Calculated properties

When the etch step Br2(g) → 2 Br (each on 1 Si) (Br2 breaking its Br-Br bond) on bare Si(100), with buckled dimers (p(2×2)) (1.18 nm² cell) is calculated with rev-vdW-DF2//r2SCAN+rVV10 (remark: not checked against measurements), the reaction energy (from the separated reactants to the product) is -4.55 eV.

When gaseous Zn(acac)2 (name: bis(acetylacetonato)zinc) is calculated with ωB97M-V without VV10//ωB97X-D3(BJ) (remark: not checked against measurements), the mean static electronic polarizability is 24.4 Å³.

We ran r2SCAN on an O atom (bonded to 1 In, 1 Ga and 1 Zn; 3.92 Å from the defect) at interstitial H (charge -1; as a hydroxyl; nearest metals Ga at 2.4 Å, Zn at 2.5 Å, Ga at 2.7 Å, In at 2.9 Å and Zn at 3.0 Å) in low-density non-crystalline InGaZnO4 (mass density 5.53 g/cm³) (remark: such values missed their lab check; a learned potential made the glass; metals trap two of the electrons, and in HSE06 such forms are almost never as stable as charge +1; includes a lasting rearrangement of the glass) and found that its quadrupole coupling C_Q of ¹⁷O is 5.13 MHz and its field-gradient asymmetry η is 0.48.

We ran r2SCAN+rVV10 on the band of the bend of OH bonded to Hf and Si (mixed with the bend of OH bonded to Si; motion of the slab's own bonds; the higher in wavenumber of 2 such; 2 modes per cell) at the reacting site before the step Hf-O-H* + HfCl4 → Hf-O-HfCl3* + HCl (earlier: HfCl4 binds at O-H and loses Cl as HCl, then H2O replaces the grafted group's Cl with OH, releasing HCl (three times)) on α-cristobalite SiO2(101) with a single-silanol density of 4.9 nm⁻² (1.6 nm² cell) (remark: such values missed their lab check in r2SCAN+rVV10) and found that its harmonic wavenumber of the band's lowest mode is 996 cm-1, its harmonic wavenumber of the band's highest mode is 1015 cm-1, its harmonic wavenumber (as seen by a field normal to the surface) is 996 cm-1 and its harmonic wavenumber (as seen by a field parallel to the surface) is 1005 cm-1.

We ran r2SCAN on vacancy-assisted lithium migration in tetragonal copper dialuminide (CuAl2) in I4/mcm, No. 140 (on Al's site, paired with a vacancy of Al) (remark: this method missed its lab check; an upper bound) and found that its activation energy of diffusion at a fixed vacancy concentration is 0.52 eV.

When one impact of a neutral 25 eV Cl atom on clean monoclinic HfO2(-111) surface (incident along the normal, aimed at a point 0.1 Å from the highest Hf atom, on a line that passes 1.69 Å from O at the top and 0.10 Å from Hf 0.9 Å below the top, slab at 0 K, depths below the host's highest atom, negative above it) is calculated with r2SCAN molecular dynamics (remark: one trajectory, not a mean), the distance from the projectile to its nearest atom (at 33.9 fs) is 1.87 Å, the distance from the projectile to its nearest atom (at 42.1 fs) is 2.38 Å, the distance from the projectile to its nearest atom (at 50.1 fs) is 2.76 Å and the distance from the projectile to its nearest atom (at 58.3 fs) is 3.19 Å.

We ran rev-vdW-DF2 on the splitting of surface-bound RuCl into adsorbed ruthenium and chlorine atoms on Ru(0001) (remark: this method missed its lab check) and found that its activation barrier from the adsorbed reactant is 0.43 eV.

We ran B2GP-PLYP-D3(BJ)//ωB97X-D3(BJ) on gaseous WCl2Br3⁻ (triplet, anion of: tribromodichlorotungsten) (remark: the singlet is spin-contaminated, so the true gap is probably about twice this) and found that its electronic energy of the singlet relative to the triplet is 0.33 eV.

When K4Au7Ge2 in R-3m (r2SCAN structure) is calculated with LAK + Boltzmann transport with a constant mean free path (remark: the same calculation in r2SCAN missed its lab check), the apparent carrier density from the size of the mean Hall coefficient at 295 K is 0.606 ×10²² cm⁻³ and the Hall mobility at 295 K per nm of mean free path is 2.43 cm²/(V s).

We ran optB88-vdW//rev-vdW-DF2 on the reaction NH3* + Br* → NH2* + HBr* on Mo(110) (remark: not checked against measurements) and found that its reaction energy (each species adsorbed separately) is 1.74 eV.

We ran rev-vdW-DF2 on CH2C(CH2)NCHC adspecies on the Si termination of NiSi2(111) and found that its net Bader charge on the adsorbate is -2.33 e, its work function change on adsorption (one adsorbate per 1.15 nm²) is -0.60 eV and its highest harmonic wavenumber of the adsorbate is 3058 cm-1.

When Gd-doped monoclinic ZrO2 (P21/c) with Gd on 6.25% of cation sites and charge-compensating vacancies on 1.56% of O sites (clamped to the polar phase's (001) plane at +2% biaxial strain, in its own lowest orientation, one quasi-random Zr30Gd2O63 cell) is calculated with LDA (remark: not checked against measurements), the mean static permittivity (at fixed strain) is 19.0, the static permittivity normal to the film (at fixed strain, with its long axis in the film's plane and its twofold axis in the film's plane) is 21.4, the mean optical permittivity is 5.18, the lowest principal static permittivity (at fixed strain) is 16.4, the middle principal static permittivity (at fixed strain) is 19.3 and the highest principal static permittivity (at fixed strain) is 21.4.

When t-phase HfO2 (space group P42/nmc) with 6.25 cation% Ti (clamped to the polar phase's (111) plane at -2% biaxial strain, in its own lowest orientation, one quasi-random Hf30Ti2O64 cell) is calculated with PBEsol (remark: not checked against measurements; the tetragonal cell is distorted, and is tetragonal only on average), the mean optical permittivity is 5.11.

When the surface dissociation step SiICH2CHCH2* + * → SiCH2CHCH2* + I* on Co/Si-terminated CoSi(100) is calculated with optB88-vdW//rev-vdW-DF2 (remark: not checked against measurements), the reaction energy (each species adsorbed separately) is 0.30 eV.

We ran RPBE on W cluster with 4 atoms on W(110) (lowest form found, unreacted with the surface) (remark: the same calculation in r2SCAN+rVV10 missed its lab check) and found that its binding energy per atom against isolated adatoms (positive if bound) is 0.36 eV, its energy to detach one atom as an isolated adatom is 0.83 eV, its energy per atom relative to the bulk metal is 0.87 eV, its binding energy per atom against free atoms (positive if bound) is 6.79 eV and its energy to split into adsorbed clusters of 2 and 2 atoms is 1.02 eV.

We ran harmonic transition-state theory on rev-vdW-DF2 on splitting of chemisorbed CH3C(CH2)CH3 into adsorbed CH3C(CH2)CH2 and a hydrogen adatom on Si-terminated MoSi2(112) with the tetragonal structure (remark: this method missed its lab check on barriers) and found that its log10 of the forward rate constant in s⁻¹ (200 °C) is 7.6, its log10 of the forward rate constant in s⁻¹ (300 °C) is 8.7, its log10 of the forward rate constant in s⁻¹ (400 °C) is 9.4, its log10 of the backward rate constant in s⁻¹ (300 °C, per site at unit coverages) is 6.2 and its log10 of the reaction probability per collision from the gas (300 °C) is -0.1.